Calculated properties

Compound	Space group	Case	Method	Remark	Result
alpha-quartz SiO2	P3221	interstitial Cu, charge 0, spin 1/2, about C2 symmetry, nucleus: O with 2 Si at 1.61 to 1.62 Å, 3.01 Å from the atom with the most spin, mean of 2 alike	PBEsol on HSE06 geometries	this charge is never the stable one	isotropic ¹⁷O hyperfine coupling a -9.15 MHz; axial ¹⁷O hyperfine coupling b (A∥ = a + 2b) -0.52 MHz; quadrupole coupling eQVzz/h of ¹⁷O -5.05 MHz; net spin on the atom (in its Voronoi cell) 0.008 electrons
diamond cubic Si	Fd-3m	vacancy of Si next to interstitial F, in its lowest form at each charge	DD-r²SCAN	-	relaxation volume (charge 0) -4.4 Å³; slope of the formation energy with tensile biaxial strain in the (001) plane (charge 0, minimum over orientations) -26 meV/%; slope of the formation energy with tensile biaxial strain in the (001) plane (charge 0, maximum over orientations) 154 meV/%; slope of the formation energy with tensile strain under uniaxial stress along [110] (charge 0, minimum over orientations) -36 meV/%; slope of the formation energy with tensile strain under uniaxial stress along [110] (charge 0, maximum over orientations) 176 meV/%
Si-terminated fluorite CoSi2(111)/N/Si-terminated fluorite CoSi2(111) junction with 8.2 N atoms/nm²	-	bottom to top, close-packed rows parallel, leads twinned	r²SCAN + Landauer transport	this method missed its lab check on sharp joins of pure metals; an idealized interface; may not be converged; a lower structure may exist	specific resistance 6.92 fΩ m²; mean electron reflection probability 85.1 %; Landauer conductance per area 0.1230 ×10¹⁵ S/m²
H2O adsorbed on N-terminated ε-TaN(10-11)	-	-	detailed balance with unit sticking on rev-vdW-DF2	this method missed its lab check on binding energies	log10 of the desorption rate constant in s⁻¹ (200 °C) 2.8; log10 of the desorption rate constant in s⁻¹ (300 °C) 5.0; log10 of the desorption rate constant in s⁻¹ (400 °C) 6.5
a-HfO2 with a surface OH coverage of 6.7 per nm²	-	H2O adsorbed on a full inhibitor layer of bis(dimethylamino)dimethylsilane (bound by SiMe2(NMe2)2 + H* → SiC4H12N* + C2H7N; 1.7 per nm²), in-plane cell area 1.19 nm²	transition-state theory on optB88-vdW//r²SCAN+rVV10	r2SCAN+rVV10 missed its lab check on layers' densities and losses; one patch of a glass that a learned potential made	Arrhenius activation energy of molecular desorption (250 °C) 0.53 eV; log10 of the rate constant of molecular desorption in s⁻¹ (150 °C) 9.3; log10 of the rate constant of molecular desorption in s⁻¹ (250 °C) 10.5; log10 of the rate constant of molecular desorption in s⁻¹ (350 °C) 11.4; log10 of the rate constant of molecular desorption in s⁻¹ (450 °C) 11.9
germanium	-	nitrogen substitutional, at the measured lattice, charge 0, Td symmetry, local vibrational mode: the only one, 3-fold degenerate	PBEsol	the cell may be too small; may depend on the cell's size and k-points	harmonic wavenumber 363 cm-1
OH-terminated α-Al2O3(0001) with a bridging-OH coverage of 15.3 per nm²	-	reaction O-H* + WF6 → O-WF5* + HF (first ligand exchange), in-plane supercell area 1.37 nm²	rev-vdW-DF2//r²SCAN+rVV10	not checked against measurements	adsorption energy before reaction (negative if bound) -0.64 eV; reaction energy (from the separated reactants to the separated products) -0.44 eV; reaction energy (from the separated reactants to the separated products, at the best site found) -0.48 eV; reaction energy (from the separated reactants to the adsorbed products, before desorption) -1.12 eV; desorption energy of the gaseous product 0.68 eV
amorphous InGaZnO4	-	H atom (neighbours Zn at 1.63 Å (which has 3 O), Zn at 1.74 Å (3 O); nearest O at 2.91 and 2.92 Å; H at 2.21 Å) at an O vacancy holding two H (charge +1; as two H on metals; the missing O was bonded to 1 Ga and 3 Zn; nearest metals Zn at 1.8 Å, Zn at 1.9 Å, Zn at 2.6 Å, Ga at 3.1 Å and In at 3.4 Å)	r²SCAN	a learned potential made the glass; the structure isn't a minimum in HSE06; this form is never the stable one in HSE06	isotropic ¹H hyperfine coupling 105 MHz; principal ¹H hyperfine value (smallest in size) 102 MHz; principal ¹H hyperfine value (middle in size) 103 MHz; principal ¹H hyperfine value (largest in size) 110 MHz